DFT results

Crystal; Symmetry; Case; Functional; Result; measured
Ni3Sn2Sb; No. 63; -; r2SCAN; "mass density 8.72 g/cm^3; ΔE vs. competing phases -2 meV per atom; E_coh 4.08 eV/atom; DOS at the Fermi level 0.47 per eV per atom"; -
ZnRuO4; No. 65; -; r2SCAN+rVV10; "mass density 6.10 g/cm^3; E_coh 4.43 eV/atom; DOS at the Fermi level 0.147 per eV per atom"; -
ordered Sn0.25Ge0.25Si0.5; No. 122; -; r2SCAN; "mass density 4.26 g/cm^3; ΔE vs. competing phases 100 meV per atom; E_coh 4.01 eV/atom"; -
ZrRhP; Pnma; -; r2SCAN+rVV10; "mass density 8.21 g/cm^3; ΔE vs. competing phases -198 meV per atom; E_coh 6.53 eV/atom; DOS at the Fermi level 0.08 per eV per atom"; -
GaVO2; No. 12; -; r2SCAN+U; "mass density 5.51 g/cm^3; ΔE vs. competing phases 179 meV per atom; DOS at the Fermi level 0.06 per eV per atom"; -
Ba3Nb2S7; No. 139; -; r2SCAN; "mass density 4.56 g/cm^3; ΔE vs. competing phases 30 meV per atom; E_coh 5.15 eV/atom; DOS at the Fermi level 0.23 per eV per atom"; -
AuIn31Te16Se32; No. 1; spin-restricted; r2SCAN+rVV10; "mass density 5.12 g/cm^3; E_coh 3.20 eV/atom"; -
Tl2SnSe5; I4/mcm; -; r2SCAN+rVV10; "mass density 6.95 g/cm^3; ΔE vs. competing phases 23 meV per atom; E_coh 3.03 eV/atom"; -
CdInF5; C2/c; -; r2SCAN; "mass density 4.87 g/cm^3; ΔE vs. competing phases 49 meV per atom; E_coh 3.72 eV/atom"; -
gadolinium pyrosilicate; No. 14; -; r2SCAN; "mass density 6.14 g/cm^3; ΔE vs. competing phases 12 meV per atom; E_coh 6.82 eV/atom"; Gd2Si2O7 (type E (orthorhombic), Pna21): density = 5.51 g/cm³ (powder, X-ray density)
magnesium nitride; No. 206; -; r2SCAN; "mass density 2.74 g/cm^3; ΔE vs. competing phases -366 meV per atom; E_coh 3.86 eV/atom"; density = 2.712 g/cm³ (298 K), cohesive energy = 442.96 kcal/mol (enthalpy of atomisation at 298.15 K)
K3Ta2O7; No. 139; -; r2SCAN; "mass density 5.66 g/cm^3; ΔE vs. competing phases 63 meV per atom; E_coh 5.79 eV/atom; DOS at the Fermi level 0.17 per eV per atom"; -
pseudobrookite Sc2TiO5; -; -; r2SCAN+U; "mass density 3.61 g/cm^3; ΔE vs. competing phases 7 meV per atom"; -
AuZn4; No. 87; -; r2SCAN; "mass density 10.40 g/cm^3; ΔE vs. competing phases 41 meV per atom; E_coh 1.96 eV/atom; DOS at the Fermi level 0.23 per eV per atom"; -
ordered ZrSn0.25Si1.75; No. 2; -; r2SCAN; "mass density 5.35 g/cm^3; ΔE vs. competing phases 103 meV per atom; E_coh 5.45 eV/atom; DOS at the Fermi level 0.21 per eV per atom"; -
ScMoSi; Pnma; -; r2SCAN; "mass density 5.54 g/cm^3; ΔE vs. competing phases -35 meV per atom; E_coh 5.43 eV/atom; DOS at the Fermi level 0.49 per eV per atom"; -
Ag4Ir3V(SO4)8; P-1; -; r2SCANh; "mass density 5.02 g/cm^3; ΔE vs. competing phases 0 meV per atom"; -
Ba3BiO; No. 221; -; r2SCAN+rVV10; "mass density 6.67 g/cm^3; ΔE vs. competing phases 25 meV per atom; E_coh 4.17 eV/atom; DOS at the Fermi level 0.53 per eV per atom"; -
TcBe3; No. 123; spin-restricted; r2SCAN; "mass density 5.44 g/cm^3; E_coh 4.69 eV/atom; DOS at the Fermi level 0.449 per eV per atom"; -
TmCuAs2; No. 129; -; r2SCAN; "mass density 8.78 g/cm^3; ΔE vs. competing phases -14 meV per atom; DOS at the Fermi level 0.19 per eV per atom"; -
K2AuSb; Cmcm; -; r2SCAN+rVV10; "mass density 5.01 g/cm^3; ΔE vs. competing phases -37 meV per atom; E_coh 2.70 eV/atom"; -
FeNi5; No. 12; -; r2SCAN; "mass density 9.03 g/cm^3; ΔE vs. competing phases 41 meV per atom; E_coh 4.68 eV/atom; DOS at the Fermi level 0.87 per eV per atom"; -
TlNb6Te8; No. 147; -; r2SCAN; "mass density 7.91 g/cm^3; ΔE vs. competing phases 4 meV per atom; E_coh 4.45 eV/atom; DOS at the Fermi level 0.35 per eV per atom"; -
Ruddlesden-Popper Sr2TiO4; I4/mmm; -; r2SCAN+rVV10; "mass density 5.06 g/cm^3; ΔE vs. competing phases -10 meV per atom; E_coh 6.30 eV/atom"; density = 4.7 g/cm³
Cu5S4; No. 194; -; r2SCAN; "mass density 4.93 g/cm^3; ΔE vs. competing phases 30 meV per atom; E_coh 3.73 eV/atom; DOS at the Fermi level 0.74 per eV per atom"; -
Pd2Cu3; No. 166; -; r2SCAN; "mass density 10.29 g/cm^3; ΔE vs. competing phases 57 meV per atom; E_coh 4.04 eV/atom; DOS at the Fermi level 0.43 per eV per atom"; -
löllingite (iron diarsenide); -; -; r2SCAN; "mass density 7.59 g/cm^3; E_coh 3.60 eV/atom"; density = 7.4 g/cm³ (loellingite)
Ca3PbTi8F40; No. 8; -; PBE0; "mass density 2.89 g/cm^3; ΔE vs. competing phases 22 meV per atom"; -
cubic scandium oxide; No. 206; spin-restricted; r2SCAN; "mass density 3.85 g/cm^3; E_coh 7.17 eV/atom"; "Sc2O3 (Ia-3): cohesive energy = 7.07 eV per atom (heats of formation); Sc2O3 (cubic, Ia-3): density = 3860 kg/m³"
Ti20Ga15Ge25F; No. 5; spin-restricted; r2SCAN; "mass density 6.56 g/cm^3; E_coh 4.29 eV/atom; DOS at the Fermi level 0.453 per eV per atom"; -
MgInGaS4; No. 91; -; r2SCAN; "mass density 3.89 g/cm^3; ΔE vs. competing phases 36 meV per atom; E_coh 3.71 eV/atom"; -
PdAuIn2; No. 164; -; r2SCAN; "mass density 10.40 g/cm^3; ΔE vs. competing phases 13 meV per atom; E_coh 3.48 eV/atom; DOS at the Fermi level 0.39 per eV per atom"; -